Calculated properties

Formula & Symmetry & experiment & Theory & Result \\
\hline
Ba2Sc2O5 & C2/c & - & r²SCAN & elastic stiffness constant C$_{46}$ 7.5 GPa \\
N & R-3c & bulk modulus = 2.98 GPa (hexagonal ε, high-pressure phase, extrapolated to zero pressure, diamond anvil XRD) & r²SCAN+rVV10 & ∂E$_{g}$/∂p -663 meV/GPa; theoretical derivative of the band gap with respect to ln V 2.13 eV; theoretical hydrostatic deformation potential of the lowest direct gap (dE/d ln V) 2.26 eV; bulk modulus 3.2 GPa \\
rhombohedral cesium germanium chloride & R3m & CsGeCl3 (hexagonal): density = 3.15 g/cm³ (298 K) & r²SCAN+rVV10 & modulus of rigidity 9.1 GPa; Young's modulus (Y) 22.8 GPa; Poisson coefficient 0.25; ρ 3.37 g/cc; bulk modulus 15.1 GPa; universal elastic anisotropy index 1.8 \\
thorium triselenide & P2$_{1}$/m & - & r²SCAN+rVV10 & EFG tensor eigenvalue V$_{zz}$ for Th 12.2 ×10²¹ V/m²; EFG asymmetry parameter η at the Th site 0.42; unsigned quadrupole coupling constant (QCC) of Th 920 MHz; highest nuclear quadrupole resonance frequency of thorium 267 MHz \\
Ra$_{2}$Cu(PO$_{4}$)$_{2}$ & C2/m & - & r²SCAN+U & largest magnetic moment from the spin density integrated over an atomic sphere 0.72 μ_B \\
Y$_{4}$SnPS$_{2}$ & P2/m & - & r²SCAN & interband imaginary permittivity ε″ at 0.5 eV 9.6; interband imaginary permittivity ε″ at 0.75 eV 7.1; interband imaginary permittivity ε″ at 1 eV 6.2; interband imaginary permittivity ε″ at 1.25 eV 8.2; interband imaginary permittivity ε″ at 1.5 eV 8.9; interband imaginary permittivity ε″ at 2 eV 7.7 \\
Sc$_{2}$CoZn & Cmcm & - & r²SCAN & EFG tensor eigenvalue V$_{zz}$ for Sc -0.66 ×10²¹ V/m²; EFG asymmetry parameter η at the Sc site 0.91; unsigned quadrupole coupling constant (QCC) of Sc 3.54 MHz; highest nuclear quadrupole resonance frequency of scandium 0.691 MHz; EFG tensor eigenvalue V$_{zz}$ for Co 1.17 ×10²¹ V/m²; EFG asymmetry parameter η at the Co site 0.80 \\
ScMnCo4 & F-43m & - & r²SCAN & logarithmic volume derivative of the magnetic moment 0.66; bulk modulus 152 GPa \\
TaPd2Au2 & C2/m & - & r²SCAN & modulus of rigidity 75.6 GPa; Young's modulus (Y) 202 GPa; Poisson coefficient 0.34; ρ 16.3 g/cc; bulk modulus 205 GPa; universal elastic anisotropy index 0.81 \\
Rb$_{5}$OsO$_{6}$ & C2/m & - & r²SCAN & N$_{V}$ (300 K) 8.6e+20 per cm³; VB1–VB2 splitting in the spin channel of the VBM 1.68 eV; magnitude of the VBM offset between spin channels 1.45 eV \\
Ca$_{3}$Rh$_{2}$H & C2/c & - & r²SCAN & interband imaginary permittivity ε″ at 0.5 eV 19; interband imaginary permittivity ε″ at 0.75 eV 17; interband imaginary permittivity ε″ at 1 eV 17; interband imaginary permittivity ε″ at 1.25 eV 14; interband imaginary permittivity ε″ at 1.5 eV 17; interband imaginary permittivity ε″ at 2 eV 16 \\
Y$_{2}$Au$_{4}$InGa$_{3}$ & P-4m2 & - & r²SCAN & interband imaginary permittivity ε″ at 0.5 eV 57; interband imaginary permittivity ε″ at 0.75 eV 37; interband imaginary permittivity ε″ at 1 eV 20; interband imaginary permittivity ε″ at 1.25 eV 15; interband imaginary permittivity ε″ at 1.5 eV 18; interband imaginary permittivity ε″ at 2 eV 13 \\